{"compound": "polar orthorhombic HfO₂ (space group 29) with cation-site Sr at 6.25% and compensating O vacancies on 3.12% of the O sublattice", "system": "clamped to the polar phase's (001) plane at 0% biaxial strain, in its own lowest orientation, one quasi-random Hf30Sr2O62 cell", "method": "HSE06 on r2SCAN+rVV10 geometries", "remark": "not checked against measurements", "calculated band gap (counting any defect levels) [eV]": 5.19}
{"compound": "OH-terminated amorphous SiO₂ (4.1 OH nm⁻²)", "system": "reaction O-H* + O-Y(MeCp)2* → (O)2Y(MeCp)* + MeCpH (later ligand exchange; following O-H* + Y(MeCp)3 → O-Y(MeCp)2* + MeCpH; the grafted Y is bonded to one O and one OH of the surface), 1.45 nm² cell", "method": "rev-vdW-DF2//r2SCAN+rVV10", "remark": "r2SCAN+rVV10 missed its lab check on barriers; one patch of a glass that a learned potential made; the path ends above the lowest product, and the step's own rise may be far lower", "largest energy rise from any state to any later state along the reaction coordinate, including product desorption [eV]": 1.81}
{"compound": "MeCpPtMe3 adsorbed on clean Ti(0001)", "system": "coverage 0.84 per nm², reacted: split into PtC8H11 (on Ti), 2 × H (on Ti) and CH3 (on Ti), 5 Pt-C and 2 C-H bonds opened", "method": "r2SCAN+rVV10", "remark": "this method missed its lab check; the slab's magnetism is unchecked; the slab's magnetism is probably much exaggerated; other products may be lower", "reactive adsorption energy from the gas (negative if exothermic) [eV]": -9.01}
{"compound": "adsorbate-free Co(0001)", "system": "surface Co atom (bonded to 9 Co, and to Cl of the adsorbate; 0.1 Å above the adsorbate-free surface's top heavy atom; one of 6 alike) beside the adsorbed product of the step SiH2Cl* → SiH2* + Cl* (earlier: SiH2Cl2 dissociates at its bond to Cl), coverage 1.19 per nm²", "method": "r2SCAN ΔSCF on r2SCAN+rVV10 geometries", "remark": "its lab check passed, but had no case like this; the product may have lower forms; about the mean of a spin-split line", "ΔEB(Co 2p3/2) relative to the substrate line [eV]": -0.10, "Co 2p3/2 initial-state shift vs. the substrate line [eV]": -0.12, "Co 2p3/2 XPS shift due to final-state effects, measured from the substrate's own peak [eV]": 0.02}
{"compound": "hydroxyl-covered monoclinic ZrO₂(1̄11) with a bridging OH density of 4.5 × 10¹⁴ cm⁻²", "system": "C atom (bonded to 3 H and In; 3.5 Å above the adsorbate-free surface's top heavy atom) of intact adsorbed InMe3, coverage 0.75 per nm²", "method": "PBEsol ΔSCF on r2SCAN+rVV10 geometries", "remark": "not checked against measurements; a bond of the surface opens", "C 1s core-level shift (CLS) referenced to C with 3 H and one In as bonded neighbors in the free TMIn molecule [eV]": -1.48}
{"compound": "freestanding HfO₂ membrane with (001) faces and 6 cation layers, derived from the antipolar orthorhombic Pbca polymorph", "system": "indexed on a 10.0 × 5.2 × 5.0 Å cell, with 2 × (O replaced by 2 F) on each face per 52 Å² cell", "method": "LDA on r2SCAN+rVV10 geometries", "remark": "not checked against measurements; the bare film is only metastable", "E_sub per substitution of 2 F for one O on the pristine slab, using HF and producing H₂O (negative when energetically favoured) [eV]": -2.571}
{"compound": "equilibrium [Ru(C₃H₂O₄)₂(H₂O)₂]⁻ + C₃H₂O₄²⁻ ⇌ [Ru(C₃H₂O₄)₃]³⁻ + 2 H₂O in aqueous solution", "system": "ligand, in any protonation state: malonate", "method": "ωB97M-V/SMD//B3LYP-D4 with 12 explicit outer waters", "remark": "this method missed its lab check; the method's mean absolute error on like measurements is 2.5 log units", "log₁₀ K_bind (25 °C)": 2.3, "ΔrG° at 25 °C [kJ/mol]": -13.1}
{"compound": "short-circuited V/PbZr₀.₅Ti₀.₅O₃/V heterostructure (tetragonal P4mm film, all layers (001)-oriented)", "system": "16 cation planes thick, ending in (Zr,Ti)O2 below and PbO above, ordered alloy, bcc V strained to fit the film, single domain, polarized toward the top interface", "method": "r2SCAN+rVV10", "remark": "not checked against measurements; the electrode is strained by up to 5.3%; a band edge is near the Fermi level in r2SCAN+rVV10, so carriers may spill into the film", "OOP polarization at E = 0 for the atomic configuration at the center of the film [μC cm⁻²]": 88.4, "dielectric displacement at the film centre [μC cm⁻²]": 89.2}
{"compound": "a-In–Ga–Zn–O with cation ratio In:Ga:Zn = 3:2:1", "system": "O atom (bonded to 4 In; 3.77 Å from the defect) at interstitial H (charge -1; as H on metal; nearest metals In at 1.8 Å, In at 2.2 Å, Ga at 3.0 Å, Zn at 3.6 Å and In at 3.7 Å)", "method": "r2SCAN meta-GGA", "remark": "not checked against measurements; a learned potential made the glass; usually not the lowest form at this charge; includes a lasting rearrangement of the glass; without the cell's charged background, about 0.2 eV higher per unit of positive charge; with the core hole its sign may differ", "initial-state chemical shift of the O 1s binding energy from its mean in the defect-free film [eV]": -0.17, "initial-state O 1s core-level binding energy shift relative to the same atom in the defect-free structure [eV]": 0.04}
{"compound": "indium zinc oxide (amorphous, 2 In per 1 Zn)", "system": "O atom (bonded to 2 In and 1 Zn at 1.97 to 2.14 Å), defect-free, quenched sample 6", "method": "HSE06 on r2SCAN geometries", "remark": "such values missed their lab check; a learned potential made the glass", "electric quadrupole coupling constant C_Q of the O-17 nucleus [MHz]": 3.03}
{"compound": "α-Al2O3", "space_group": "R-3c", "system": "C on O's site next to a vacancy of O, net spin 0 μB at charge +2 and 1 μB at charge +1, in a metastable form at charge +1", "method": "HISS", "remark": "it has rearranged away from the named sites; a lower electronic state was found; such values missed their lab check", "vertical luminescence energy for conduction-band electron capture, initial defect charge +2 [eV]": 2.24, "vertical photoionization energy for electron emission from charge state +1 [eV]": 7.81, "photon energy of vertical emission on hole capture at charge +1, if radiative [eV]": 1.63, "vertical absorption energy for exciting a valence band electron to the defect at charge +2 [eV]": 7.20}
{"compound": "the aqueous cleavage of the Ge-H bond of GeH(GeH3)F-H (a cluster model of germanium) by F⁻", "system": "3 further explicit waters, etchant at 1 mol/L, an alternative to the lowest path found, direct path with no adduct", "method": "PBE0-D3(BJ)/SMD//B3LYP-D4", "remark": "this method missed its lab check; ωB97M-V's barriers for Ge and SiGe are far above those from measured etch rates", "largest free energy barrier at 25 °C measured from the reactants or any preceding minimum [kJ/mol]": 163.7}
{"compound": "unsupported 8-cation-layer (011) slab cleaved from ferroelectric o-Hf₀.₅Zr₀.₅O₂ (Pca21)", "system": "polar axis c, Hf and Zr in alternate planes, with 1 × (O replaced by N on the positive face and H⁺ added on the negative face) per 37 Å² cell", "method": "r2SCAN on r2SCAN+rVV10 geometries", "remark": "not checked against measurements; the bare film is only metastable", "total-energy change from the pristine slab per charge pair introduced at the surfaces, with NH₃ as reactant and H₂O as product (negative = exothermic) [eV]": 0.511}
{"compound": "molybdenite (MoS₂)", "space_group": "P6₃/mmc", "system": "Hᵢ, net spin 1 μB at charge 0 and 0 μB at charge -1", "method": "DD-r2SCAN", "transition level ε(0/1-) measured from the VBM [eV]": 1.12, "transition level ε(0/1-) measured down from the CBM [eV]": 0.25}
{"compound": "ScAl", "space_group": "Pm3̄m", "system": "In diffusion by exchange with a vacancy, on Al's site, paired with a vacancy of Al", "method": "optB86b-vdW on r2SCAN geometries", "remark": "the same calculation in r2SCAN missed its lab check; an upper bound", "diffusion activation energy at constant vacancy concentration [eV]": 2.42}
{"compound": "Mg impurity at the Σ7 (321)[1̄11] symmetric tilt grain boundary of face-centered cubic Ir", "system": "one solute atom per 0.83 nm²", "method": "DFT (PBEsol)", "remark": "only its sign in r2SCAN was checked against measurements", "Δ(2γ_int) per solute atom in the Rice-Wang model, solute in the as-cleaved position (negative = embrittling) [eV]": -0.26}
{"compound": "gaseous Zr(OtBu)", "system": "name: (tert-butoxo)zirconium", "method": "binary-encounter-Bethe (BEB) theory on G0W0 levels//ωB97X-D3(BJ)", "remark": "not checked against measurements", "total EI cross section (50 eV) [Å²]": 19.9, "total EI cross section (70 eV) [Å²]": 20.3, "total EI cross section (100 eV) [Å²]": 19.3, "total EI cross section (200 eV) [Å²]": 15.0, "total EI cross section (500 eV) [Å²]": 8.66, "total EI cross section (1000 eV) [Å²]": 5.22}
{"compound": "the reaction H2O* → OH* + H* on Mo(321) precovered with 3.6 N(CH3)2 per nm²", "system": "1.11 nm² cell", "method": "RPBE//rev-vdW-DF2", "remark": "any barrier to entering the layer is left out", "transition-state energy relative to the gas-phase reactant [eV]": 0.53}
{"compound": "an α-In2Se3-type monolayer of GaInSeTe2 (Te-Ga-Se-In-Te from the bottom)", "system": "the polar form is the one with its fourfold metal below, in a form with sixfold metals and the middle anion centred (AbCaB), on its own relaxed lattice", "method": "DFT (PBEsol)", "remark": "not checked against measurements; the gap closes away from the polar form, so it's sensitive to the k-mesh", "total energy referenced to the polar state [meV per 5-atom cell]": 466.36}
{"compound": "γ-InSe (R3m) doped with P on 6.25% of the Se sites (1.1×10²¹ cm⁻³)", "system": "bulk layered crystal, periodic array of neutral dopants, site beside 3 In (in its layer's lower half, along z), at the undoped r2SCAN+rVV10 lattice, site symmetry 3m, no spin-orbit coupling", "method": "HSE06 on r2SCAN+rVV10 geometries", "remark": "not checked against measurements; another form is close in energy, and other methods may prefer it", "scattering potential of the dopant for valence band holes (product of cell volume and r.m.s. matrix element, wave vector change 0.37 Å⁻¹, 0.61 eV from the band edge) [eV Å³]": 250}
{"compound": "transition structure for the gas-phase insertion reaction between MoOCl₃ and SiF₂ to give MoO(SiClF₂)Cl₂", "system": "doublet path, step 2 of 2", "method": "ωB97X-D3(BJ)", "distance between the Mo and Cl atoms whose bond is broken in the reaction [Å]": 2.78, "Mo-Cl Mayer bond order (bond broken by the reaction)": 0.35, "Mo–Si distance (bond formed in the reaction) [Å]": 2.45, "Mayer bond order for the molybdenum–silicon bond established in the course of the reaction": 0.96, "Si–Cl distance (bond formed in the reaction) [Å]": 2.10, "Mayer bond order for the silicon–chlorine bond established in the course of the reaction": 0.98}
{"compound": "the intermediate in the aqueous cleavage of the Ta-O bond of TaO(OH)2-OTaO(OH)2 (a cluster model of Ta2O5) by NH3", "system": "3 further explicit waters, etchant at 1 mol/L, a path on which the metal first binds the new group; at this point: with the bond whole and a new group other than water on the metal", "method": "B3LYP-D4/C-PCM", "length of the Ta–O bond to the leaving group [Å]": 2.093}
{"compound": "an extra W atom in hydrogenated amorphous silicon, with 10% H", "system": "mean over cells' lowest sites", "method": "DD-PBE0 on r2SCAN geometries", "remark": "not checked against measurements; a learned potential made the glass; charge or spin leaves the guest in some cells; an electronic state is unsure", "transition level ε(2+/1+) measured from the VBM [eV]": 0.16}
{"compound": "SiO2 on Si0.75Ge0.25(001) strained to Si", "system": "Si atom (bonded to 1 H at 1.48 Å, 2 O at 1.63 to 1.64 Å and 1 Si at 2.36 Å; bonded to the added H; 0.1 Å into the Si0.75Ge0.25 from the interface) at interstitial H (charge 0; spin moment 1 μB; 0.9 Å into the amorphous SiO2 from the interface) in a stack", "method": "HSE06 ΔSCF", "remark": "atoms' shifts narrowly missed their lab check; one small model of the interface; the alloy is an ordered stand-in; the mean of any spin-split line; the frozen core made Si's shifts 12% too large in test molecules", "Si 2p CLS vs. the mean BE in the defect-free Si₀.₇₅Ge₀.₂₅ interior [eV]": 2.05}
{"compound": "amorphous In-Ga oxide (In:Ga = 2:1)", "system": "O atom (neighbours Ga at 1.89 Å (which has 4 O), Ga at 1.94 Å (4 O), In at 2.39 Å (6 O); 3.24 Å from the defect) at an O vacancy (charge 0; the missing O was bonded to 1 In and 2 Ga; nearest metals In at 1.7 Å, Ga at 1.8 Å, Ga at 2.5 Å, Ga at 3.3 Å and In at 3.4 Å), 1 eV broadening, energy scale calibrated to ZnO's measured peak", "method": "r2SCAN with half a core hole", "remark": "not checked against measurements; a learned potential made the glass; includes a lasting rearrangement of the glass", "maximum cross-section σ_max of the 1st of 3 O K-edge absorption peaks [Mb]": 1.24, "O K-edge absorption cross section at the 2nd of 3 peaks [Mb]": 0.84, "oxygen K-edge X-ray absorption cross section at peak 3 of 3 [Mb]": 0.52}
{"compound": "gallium zinc oxide (amorphous, 1 Ga per 1 Zn)", "system": "O atom (neighbours Zn at 1.86 Å (which has 5 O), Ga at 1.88 Å (5 O), Zn at 1.94 Å (5 O)), defect-free, quenched sample 8, 1 eV broadening, energy scale calibrated to ZnO's measured peak", "method": "r2SCAN with half a core hole", "remark": "such values missed their lab check; a learned potential made the glass", "O K-edge absorption onset at a cross section of 0.25 Mb [eV]": 532.30, "center of mass of the O K-edge XAS spectrum between 528 and 548 eV [eV]": 539.16, "E_peak (O K-edge XAS, peak 1 of 2) [eV]": 536.2, "position of the 2nd of 2 oxygen K-edge absorption peaks [eV]": 546.2}
{"compound": "anatase TiO₂:Zn,Sb (1 Zn and 2 Sb at Ti sites, 16-formula-unit cell)", "system": "lowest arrangement found, stress-free, space group C2", "method": "r2SCAN+rVV10", "remark": "not checked against measurements", "normalised weight w_O at the valence band edge": 0.77, "normalised weight w_Zn at the valence band edge": 0.17, "normalised weight w_Ti at the valence band edge": 0.06, "normalised weight w_Ti at the conduction band edge": 0.97}
{"compound": "h-BN-like ZnO with 8.33% Cd substitution on the cation sublattice, layers constrained to be planar", "system": "clamped to the wurtzite phase's (0001) plane at -1% biaxial strain, one quasi-random Zn44Cd4O48 cell", "method": "DFT (PBEsol)", "remark": "not checked against measurements", "cell parameter a [Å]": 3.227, "c [Å]": 5.196}
{"compound": "low-density a-InGaZnO₄ model with ρ = 4.75 g·cm⁻³", "system": "Zn atom (neighbours O at 1.90, 1.93 and 1.97 Å; H at 1.82 Å; nearest metal Zn at 2.80 Å; 1.82 Å from the defect) at an O vacancy holding two H (charge 0; as two H on metals; the missing O was bonded to 1 In and 3 Zn; nearest metals Zn at 1.8 Å, In at 1.9 Å, Zn at 2.0 Å, Zn at 3.2 Å and Zn at 3.2 Å)", "method": "r2SCAN meta-GGA", "remark": "such values missed their lab check; a learned potential made the glass; includes a lasting rearrangement of the glass", "⁶⁷Zn NQCC (C_Q) [MHz]": 24.5, "EFG asymmetry parameter η": 0.60}
{"compound": "Ge(111), with one H on each top Ge atom", "system": "reaction Ge-H* + SiH3(NiPr2) → Ge-SiH3* + HNiPr2 (ligand exchange on a hydrogen-ended surface), 1.25 nm² cell", "method": "ωB97M-V//r2SCAN+rVV10", "remark": "not checked against measurements", "adsorption energy prior to reaction, negative for binding [eV]": -0.54, "ΔE_rxn from the separated reactants to the separated products [eV]": -0.11, "reaction energy to the adsorbed product state, referenced to the separated reactants, before desorption [eV]": -0.31, "product desorption energy [eV]": 0.20}
{"compound": "Se vacancy with added 2 F near the interface of amorphous Al2O3 on monolayer WSe2", "system": "1.6 Å into the monolayer WSe2 from interface 1", "method": "r2SCAN+rVV10", "remark": "one site in one model; includes a wider rearrangement of the stack; the passivant doesn't stay bonded at the defect; not checked against measurements", "total binding energy with respect to 2 isolated F atoms (positive = stable), with the charge state held at -2 [eV]": 10.38}
{"compound": "indium gallium oxide (amorphous, 1 In per 1 Ga)", "system": "O atom (bonded to 2 In and 1 Ga; 2.69 Å from the defect) (the lower in coupling of 2 such) at an O vacancy holding two H (charge 0; as two H on metals; the missing O was bonded to 3 In and 1 Ga; nearest metals In at 1.9 Å, In at 2.1 Å, Ga at 2.4 Å, In at 2.5 Å and In at 3.9 Å)", "method": "LAK on r2SCAN geometries", "remark": "such values missed their lab check; a learned potential made the glass", "electric quadrupole coupling constant C_Q of the O-17 nucleus [MHz]": 4.11}